Computed values

With PBE0-D3(BJ)//ωB97X-D3(BJ), we obtain for the gas-phase dissociative ionization e⁻ + AlH2(tBu) → AlH(tBu) + H⁺ + 2 e⁻ (remark: not checked against measurements) an E_th (thermochemical, 0 K) of 16.98 eV.
Calculations on the reaction N-H* + SiMe3(NMe2) → N-SiMe2(NMe2)* + CH4 (first ligand exchange) on NH2/NH-terminated β-Si3N4(0001) (6.0 NH2 nm⁻², 6.0 NH nm⁻²) (1.50 nm² cell) with rev-vdW-DF2//r2SCAN+rVV10 (remark: r2SCAN+rVV10 missed its lab check on barriers) yield an activation barrier relative to the adsorbed state of 2.47 eV, an apparent barrier referenced to separated reactants of 1.97 eV, a ΔE‡_rev (adsorbed products) of 2.98 eV and an E_a,overall incl. desorption (largest energy increase from any state to a later one) of 2.47 eV.
With scalar-relativistic MP2, we obtain for an isolated pair of neutral Sc and Mo atoms (lowest electronic state found, classical scattering by the repulsive part of the potential, by centre-of-mass energy) (remark: not checked against measurements; less sure, as one determinant describes the pair poorly; far from CCSD(T), as second order isn't enough) a momentum-transfer cross section at 100 eV of 3.77 Å², a momentum-transfer cross section at 300 eV of 2.40 Å² and a momentum-transfer cross section at 1000 eV of 1.32 Å².
Calculations on a Si atom (bonded to N and 3 C) of intact adsorbed SiMe3(NMe2) on bare W(110) (coverage 0.88 per nm²) with PBEsol ΔSCF on r2SCAN+rVV10 geometries (remark: its lab check passed, but had no case like this) yield a Si 2p3/2 core-level binding energy relative to E_F (calibrated against one experimental peak) of 101.22 eV.
Calculations on the post-abstraction complex for ReF6 + H → ReF5 + HF (gas phase) (triplet) with ωB97M-V//ωB97X-D3(BJ) (ωB97X-V for some structures) (remark: not checked against measurements; strong spin-orbit coupling is left out) yield a ΔH_298 with respect to the isolated reactants of -250.5 kJ mol⁻¹.
With HSE06 ΔSCF on r2SCAN+rVV10 geometries, we obtain for a surface Hf atom (bonded to 6 O, and to F of the adsorbate; 3.8 Å below the adsorbate-free surface's top heavy atom) beside intact adsorbed HfF4 on a-HfO2 functionalized with OH at 6.7 groups/nm² (coverage 0.84 per nm²) (remark: its lab check passed, but had no case like this; one small patch, and a learned potential made the glass; its calibration, in a metal, may not carry over; less sure for a transition metal in a compound) a binding energy E_b of the hafnium 4f7/2 level with respect to the vacuum level of the surface without adsorbates (calibrated to one measured line) of 20.45 eV.
Calculations on substitutional B on the Al site in Al7InN8 in Cm (an ordered alloy, on the 4b site with 4 N neighbours at a mean 1.89 Å) with r2SCAN with HSE06 band edges yield a no-phonon line energy for electron trapping by the defect in charge state +1 of 3.55 eV, a d_FC (electron capture, initial charge state +1) of 0.90 eV, an average vibrational quantum for electron capture by a centre of charge +1 of 72 meV, a lower bound to the Huang-Rhys S factor for electron capture at a centre in charge state +1 of 12.5, a classical electron capture barrier ΔE_b (initial charge +1) of 1.95 eV and a 300 K emission peak width (FWHM) for capture of a CBM electron by the +1 charge state of 0.64 eV.
Calculations on gaseous SnCl(NH2) (name: amidochlorotin) with binary-encounter-Bethe (BEB) theory on Hartree-Fock orbitals with an ωB97M-V threshold (remark: not checked against measurements) yield a maximum total electron ionization cross section σ_max of 9.83 Å² and an electron kinetic energy at the ionisation cross-section peak (E_peak) of 64 eV.
With r2SCAN, we obtain for an O atom (bonded to 1 In and 3 Zn; 3.64 Å from the defect) at an O vacancy (charge +2; the missing O was bonded to 2 Ga and 1 Zn; nearest metals Zn at 1.7 Å, Ga at 2.6 Å, Ga at 2.8 Å, Ga at 3.6 Å and Ga at 3.7 Å) in InGaZnO4 in a low-density amorphous state at 5.24 g/cm³ (remark: not checked against measurements; a learned potential made the glass; includes a lasting rearrangement of the glass; without the cell's charged background, about 0.2 eV higher per unit of positive charge; with the core hole its sign may differ) an initial-state O 1s binding energy relative to the average for oxygen in the defect-free film of 0.20 eV and an initial-state contribution to the O 1s binding energy shift, referenced to the same atom with no defect present of -0.13 eV.
Calculations on WF6 adsorbed on amorphous SiO2 with 4.1 OH per nm² (1.45 nm² cell) with optB88-vdW//r2SCAN+rVV10 (remark: not checked against measurements; one patch of a glass that a learned potential made; the slab has a lower form) yield an adsorption energy of the intact molecule, negative when bound of -0.65 eV.
Calculations on regular Al–O bond near the interface between amorphous InGa3Zn2O8 and amorphous Al2O3 on top of it (0.8 Å into the amorphous Al2O3 from interface 2, total charge 0, reaction: Al-O + H2 → Al-H + H-O) with HSE06 (remark: one path at one site in one model; not checked against measurements) yield an activation energy of the forward reaction of 0.31 eV, a reverse activation energy of 0.19 eV and a ΔE = E_final − E_initial of 0.12 eV.
Calculations on a free-standing (011) slab of polar orthorhombic (Pca21) ZrO2 with 8 cation layers (polar axis c, 1×2 cell, with 1 × (F⁻ added on the positive face and O replaced by F on the negative face) per 76 Å² cell) with r2SCAN on r2SCAN+rVV10 geometries (remark: not checked against measurements) yield a bulk energy of the parent phase with respect to monoclinic P21/c bulk of 50.0 meV per cation.
Calculations on bis(ethylcyclopentadienyl)ruthenium adsorbed on a full inhibitor layer of 3-hexyne (bound by hexyne → C6H9* + ½ H2; 3.4 per nm²) on pristine Co(0001) (1.47 nm² cell, gas at 10 Pa) with transition-state theory on r2SCAN+rVV10 (remark: not checked against measurements; with estimated vibrations) yield a log10 of the equilibrium fractional coverage by the intact molecule at 250 °C, ignoring reactions of -8.0.
With RPBE on r2SCAN+rVV10 geometries, we obtain for a lone Na atom on free-standing graphene with a V3 trivacancy (remark: the same calculation in r2SCAN+rVV10 missed its lab check) an E_sheet + E_free atom − E_sheet+atom at the most stable site of 2.07 eV, an energy at the penetration transition state, referenced to the free atom of 0.29 eV, an energy at the global minimum site vs. adatom on the pristine sheet of -1.63 eV and an energy relative to an adatom on the pristine sheet at the transition state for passing through of 0.73 eV.
With r2SCAN, we obtain for cation-deficient wurtzite AlN with 2.08% of cation sites vacant to compensate Hf on 6.25% of cation sites ((0001) film at -1% biaxial strain, one quasi-random Al44Hf3N48 cell) (remark: the same calculation in r2SCAN+rVV10 missed its lab check) a kt2 (electromechanical coupling) of 6.2 %.
Calculations on an ordered monolayer of the sulfonic acid C4H10O3S (R-SO3H → RSO3* + ½ H2, R = butyl) on bare Cu(111) (3.64 molecules per nm², 1 per cell) with rev-vdW-DF2 (remark: this kind of calculation missed its lab check) yield a film thickness from the topmost atom of the uncoated substrate to the topmost atom of the monolayer, ignoring hydrogen of 6.5 Å.
Calculations on gaseous IrO2F2 (name: difluorodioxoiridium) with ωB97M-V//ωB97X-D3(BJ) (remark: not checked against measurements) yield a first adiabatic ionization energy of 10.90 eV.
With r2SCAN on PBEsol geometries, we obtain for Si randomly substituted for Mo in Mo5Si3 in I4/mcm (6.2 per 100 lattice sites, or 10% of the Mo sites) a N(E_F) of 0.56 states/(eV atom).
With r2SCAN+rVV10, we obtain for one Co atom on free-standing monolayer h-BN with a single B vacancy whose 3 rim atoms are replaced by O (at the transition state for passing through) a distance of the atom from the monolayer mid-plane of 0.20 Å, a net Bader charge of Co of 0.50 e, a m_Hirshfeld(Co) of 1.19 μB, a M_tot of 1 μB, a shortest cobalt–oxygen distance of 1.85 Å and a shortest cobalt–boron distance of 2.07 Å.
With HSE06 (partly with r2SCAN force constants) + T-matrix and Boltzmann transport, we obtain for substitutional Bi on the Zn site in wurtzite ZnO in P63mc (charge +1, no free-carrier scattering, 1e20 defects/cm³, averaged over directions) (remark: the same calculation in r2SCAN missed its lab check on dopants that give free carriers) a phonon thermal conductivity at 300 K with the defect's mass mismatch but unchanged force constants of 32.2 W/m-K.
With optB88-vdW//rev-vdW-DF2, we obtain for CO2* → CO* + O* over Ir(111) with a CO precoverage of 5.8 per nm² (1.03 nm² cell) (remark: the same calculation in rev-vdW-DF2 missed its lab check on clean surfaces' barriers) a forward barrier E_a,fwd, referenced to the adsorbed reactant of 0.81 eV, an activation energy of the reverse reaction from the separately adsorbed products of 1.23 eV, an apparent activation barrier, referenced to the gas-phase reactant of 0.51 eV and a transition-state destabilization relative to the clean surface, both energies referenced to the gas (positive = less stable) of 0.19 eV.
Calculations on the gas-phase reaction Hf(CH3O)3Cp + HOSiH2OSiH2OH → Hf(OSiH2OSiH2OH)(CH3O)3 + CpH (path: direct proton transfer from the second OH; second reactant: a molecular model of a pair of neighbouring silanols; surface modeled: silica) with PBE0-D3(BJ)//ωB97X-D3(BJ) (remark: not checked against measurements) yield an enthalpy of the singlet transition state for step 1 of 2 relative to the separated reactants at 298 K of -12.0 kJ mol⁻¹.
Calculations on CNH2 adsorbed on the Al/Co-terminated CoAl(110) surface with r2SCAN+rVV10//rev-vdW-DF2 (remark: the same calculation in rev-vdW-DF2 missed its lab check; the slab's lower magnetic state isn't used) yield a formation energy referenced to gas-phase CH4, NH3 and H2 of 0.68 eV.
With transition-state theory on rev-vdW-DF2//r2SCAN+rVV10 (no better than guessing on published processes), we obtain for the initial uptake of HfCl4 after the inhibitor acetylacetone (enol) (100 Pa; a full layer wherever it stays) on disordered RuO2 layer on Ru(0001), with 3.8 OH per nm² (a model of ruthenium's native oxide) versus amorphous SiO2 with 4.1 OH per nm² (precursor at 10 Pa) (remark: this method missed its lab check on sticking probabilities; first steps on ideal surfaces, not a film's selectivity; one patch of a glass that a learned potential made; the slab has a lower form; this approach missed its lab check on selectivity; uptake on oxidised Ru is rough) a decades of uptake selectivity, oxidised Ru over SiO2, at 150 °C of 0.1, a decades of uptake selectivity, oxidised Ru over SiO2, at 250 °C of 0.4 and a decades of uptake selectivity, oxidised Ru over SiO2, at 350 °C of 0.8.
Calculations on NEt3 adsorbed on TiN(111), with a full layer of O in the places of the next N (coverage 1.08 per nm², intact) with rev-vdW-DF2 (remark: not checked against measurements; an idealized termination; a bond of the surface opens) yield an energy of adsorption, negative when adsorption is favorable of -1.10 eV.
With CCSD(T)//ωB97X-D3(BJ), we obtain for the Mg(OH) + H⁺ + 2e⁻ channel in the electron ionization of gas-phase MgH(OH) (remark: not checked against measurements) an E_th (thermochemical, 0 K) of 16.57 eV.
With ωB97M-V/SMD//B3LYP-D4 with no outer waters, we obtain for the aqueous conversion of [Co(C3H5NO2S)(H2O)3] (octahedral, quartet, ligand bound by 1 amine N, 1 carboxyl O and 1 thiol S) to [Co(C3H5NO2S)(H2O)4] (octahedral, quartet, ligand bound by 1 amine N and 1 thiol S) (balanced by liquid water; ligand, in any protonation state: L-cysteinate) (remark: not checked against measurements) a standard Gibbs energy change (ΔG°, 25 °C) of 17.7 kJ mol⁻¹.
Calculations on an O atom (neighbours In at 2.08 Å (which has 6 O), In at 2.14 Å (5 O), In at 2.15 Å (5 O), In at 2.63 Å (5 O); 2.65 Å from the defect) at an O vacancy (charge 0; the missing O was bonded to 3 In; nearest metals In at 1.8 Å, In at 1.8 Å, In at 2.1 Å, Ga at 3.6 Å and Zn at 3.7 Å) in amorphous multicomponent oxide with In, Ga and Zn cations in a mole ratio of 3:1:2 with r2SCAN with a full core hole (remark: such values missed their lab check; a learned potential made the glass) yield an O K-edge NEXAFS onset shift referenced to the same atom without the defect of -0.35 eV and an O K-edge XAS centroid shift vs. the same atom in the defect-free structure of -0.08 eV.
With PBE0-D3(BJ)//ωB97X-D3(BJ), we obtain for the gas-phase dissociative electron attachment e⁻ + Ta(O)Me3 → TaMe3⁻ + O (remark: not checked against measurements; a ground state's spin is unsure) an E_th (thermochemical, 0 K) of 8.29 eV.
With r2SCAN+rVV10, we obtain for monoclinic (P21/c) HfO2 with B on 12.5% of the cation sites and compensating vacancies on 3.12% of the O sites (stress-free, one quasi-random Hf28B4O62 cell) (remark: not checked against measurements) a short lattice constant of the pseudocubic cell of 5.105 Å, an intermediate pseudocubic lattice constant of 5.130 Å and a longest pseudocubic lattice parameter of 5.262 Å.
With r2SCAN-D4/SMD//B3LYP-D4, we obtain for aq. HO2⁻ oxidation of Si(SiH3)2(OH)-SiH3 (Si-Si bond, Si cluster model) (3 further explicit waters, etchant at 1 mol/L, multistep oxidation) (remark: this method missed its lab check; the change with temperature is unreliable) a log₁₀(k_TST/s⁻¹) per bond (80 °C, [etchant] = 1 M) of 7.2.
With r2SCAN (VASP), we obtain for S_Sb at the (111) intrinsic stacking fault in InSb in F-43m (charge +1, relative to its site in the bulk on the polar fault's lower-energy side) (remark: not checked against measurements; the reference site may not be converged; uncertain by about 0.005 eV from the potential step across the fault) a site energy at 0.5 Å from the fault center toward the anion face (hexagonal stacking) of -0.016 eV, a relative energy of the site with local hexagonal stacking 3.3 Å from the fault midplane on the cation-face side of -0.005 eV, an E_site (cubic stacking, 4.3 Å from the fault midplane toward the anion face) of 0.008 eV and a site energy ΔE in a cubic stacking environment, 7.1 Å from the centre of the planar defect towards the cation-terminated face of 0.013 eV.